Simulation summary

| Crystal | Space group | Case | Functional | Work function [eV] |
|---|---|---|---|---|
| AuY2Mg (110) | P4/mmm, tetragonal | 12.9 Å film | HISS+SOC | 3.61 |
| Ga2Co5Mn (100) | I4/mmm, tetragonal | 6.0 Å film | r²SCAN | 4.84 |
| Bi4Sc5Se (100) | I4/mmm, tetragonal | 8.3 Å film | HISS | 3.73 |
| La2BiTe | I41/amd | (110) surface, 9.2 Å film | r²SCAN | 3.06 |
| Ag2Ca3Ge4 (010) | C2/m, monoclinic | 6.5 Å film | BEEF-vdW | 3.93 |
| Al2Co3Mo3 (10-10) | R32, rhombohedral | 10.0 Å film | HSE | 4.53 |
| CuRh3Mg4 (100) | I4/mmm, tetragonal | 4.4 Å film | r2SCAN+rVV10 | 3.92 |
| SnPtGe | F-43m | (110) surface, 11.0 Å film | r2SCAN+SOC | 4.67 |